Computed values

## PbB2O3F2 (No. 157), neutral interstitial copper atom (Cu_i), 24-atom cell
r2SCAN+rVV10 results
total spin moment ms of the cell: 1 Bohr magnetons
largest local spin magnetic moment μ_spin: 0.296 Bohr magnetons

## Co3Ag3Cu2 (No. 160), substitutional manganese on the copper site (Mn_Cu) (next to 6 Co and 6 Cu), 12.5% Mn
DFT (r2SCAN) results
cell length a: 2.684 Å
lattice parameter c: 52.56 Å
average of the 12 shortest interatomic distances from the doping site: 2.622 Å
relative change in volume per atom: 0.692 %

## MoRh (P4/mmm), (110) surface, 9.6 Å film
hybrid DFT (HSE06) results
density of states within about 0.2 eV of the Fermi energy: 0.711 states/eV per atom

## Co3Ni (P63/mmc)
vdW-DF-cx results
density of states within about 0.4 eV of the Fermi energy: 0.888 states/eV per atom
degree of spin polarisation around EF: -53.38 %
largest local spin magnetic moment μ_spin: 1.618 Bohr magnetons

## InVSe2 (No. 187), substitutional cadmium on the indium site (Cd_In), 1 in 9
DFT (r2SCAN) results
density of states within about 0.4 eV of the Fermi energy: 0.548 states/eV per atom

## trirutile-type NiTa2O6
PBE0 results
remark: doubtful: the k-points may have missed a band edge, or a crossing of bands
theoretical largest eigenvalue gap in the neighborhood of the Fermi level: 5.235 eV
theoretical HOMO-LUMO energy gap ΔEHL: 5.235 eV

## CaMg11Pd (No. 12)
SOGGA results
density of states within about 0.4 eV of the Fermi energy: 0.471 states/eV per atom

## Fe (11-20) surface (No. 191), 3.8 Å film
DFT (r2SCAN) results
net spin moment: 2.93 μ_B/atom

## SrCaCu2P2 (11-20) surface (No. 164), 8.0 Å film
hybrid DFT (HSE06) results
theoretical Eg^dir: 1.344 eV

## Mn2AuS4 (No. 227), substitutional copper on the gold site (Cu_Au), 1 in 4
HISS results
density of states within about 0.4 eV of the Fermi energy: 0.226 states/eV per atom
degree of spin polarisation around EF: 98.07 %
total spin moment ms of the cell: 28 Bohr magnetons
largest local spin magnetic moment μ_spin: 4.062 Bohr magnetons

## In8GaBi2 (No. 71)
PET-OMAD-S (machine-learned potential) results
formation energy from the elements: 0.04 eV per atom

## VPt3, film, in (001) orientation,, about 9 Å thick ({0001} on the underlying hexagonal axes), with Pd for the outermost Pt
DFT (PBEsol) results
density of states within about 0.2 eV of the Fermi energy: 0.853 states/eV per atom
degree of spin polarisation around EF: 34.89 %
largest local spin magnetic moment μ_spin: 1.006 Bohr magnetons

## BeCd2SeTe2 (100) surface (No. 44), 8.4 Å film
hybrid DFT (HSE06) results
theoretical Eg^dir: 2.248 eV

## GdMnSi (No. 129)
DFT (PBEsol) results
density of states within about 0.4 eV of the Fermi energy: 0.842 states/eV per atom
degree of spin polarisation around EF: -19.91 %
largest local spin magnetic moment μ_spin: 6.906 Bohr magnetons

## Au3Ag (No. 65), substitutional lithium on the silver site (Li_Ag), 1 in 8
r2SCAN+SOC results
remark: doubtful: it includes the strain energy of another functional's geometry
energy of substitution: -1.07 eV

## LaZnSi (No. 194), neutral interstitial carbon atom (C_i), 36-atom cell, from the pure elements
DFT (r2SCAN) results
formation energy E_f: 1.21 eV

## Ag2Sn3Se8 (110) surface (No. 12), 13.0 Å film
DFT (r2SCAN) results
mean nearest-neighbor separation: 2.538 Å
distance between the top and bottom atomic planes of the slab: 12.73 Å
minimum atomic pair distance r_min: 2.344 Å

## PdAu, film, in (100) orientation,, about 9 Å thick ({0001} on the underlying hexagonal axes), with Cu for the outermost Au
DFT (r2SCAN) results
density of states within about 0.2 eV of the Fermi energy: 0.603 states/eV per atom

## CaSc2O4 (No. 141), substitutional hydrogen on the oxygen site (H_O), 1 in 16
hybrid DFT (HSE06) results
theoretical largest eigenvalue gap in the neighborhood of the Fermi level: 5.512 eV
theoretical HOMO-LUMO energy gap ΔEHL: 0.000 eV

## In5GaN6 (No. 3), neutral vacant nitrogen site (Va_N) (next to 4 In), 24-atom cell
DFT (r2SCAN) results
average outward relaxation of the first-neighbor shell around the defect: -0.045 Å
greatest distance moved by any host atom: 0.074 Å

## PdRh2Se4 (No. 141), neutral vacant palladium site (Va_Pd), 28-atom cell, from the pure elements
DFT (LDA) results
remark: doubtful: it includes the strain energy of another functional's geometry
formation energy E_f: 1.08 eV

## LuOBr (R-3m), sheet, 1 layer
MS0 results
ionization potential: 7.45 eV

## CoI2O6 (001) surface (No. 4), 9.3 Å film
DFT (PBEsol) results
ionization potential: 4.61 eV

## CsCl-type RhIn, substitutional niobium on the rhodium site (Nb_Rh), 1 in 16
MACE-MPA-0 (machine-learned potential) results
energy of substitution: 1.69 eV

## Ba2SnPbOs2O12 (C2)
SevenNet-0 (machine-learned potential) results
atomic volume: 17.1 Å3/atom

## RhPd3As8 (R-3)
hybrid DFT (HSE06) results
theoretical bandgap energy: 0.00 eV

## NiAl5 (No. 140), substitutional silicon on the aluminum site (Si_Al) (10-fold site), 1 in 40
hybrid DFT (HSE06) results
density of states within about 0.4 eV of the Fermi energy: 0.234 states/eV per atom

## CdGaNO (No. 29), substitutional lead on the gallium site (Pb_Ga), 1 in 8
OFR2 results
remark: doubtful: it includes the strain energy of another functional's geometry
energy of substitution: 3.06 eV

## RuIr3 (Pm-3m), Fe substituting for Ir, 1 in 24
hybrid DFT (HSE06) results
remark: doubtful
total spin moment ms of the cell: 3.455 Bohr magnetons

## BaPt2In (11-20) surface (No. 166), 6.9 Å film
SevenNet-0 (machine-learned potential) results
specific surface energy: 0.68 J/m²

## TiSn3S3Se5 (Pm), sheet, 1 layer
r2SCAN+D3(BJ) results
theoretical bandgap energy: 0.46 eV

## SrRhZn, film, in (100) orientation,, about 9 Å thick (on the ordered crystal's own axes), with Cu for the outermost Rh
DFT (PBEsol) results
mean nearest-neighbor separation: 2.631 Å
thickness t measured between outermost atomic centres: 6.949 Å
substituent–host NN distance in the slab: 2.424 Å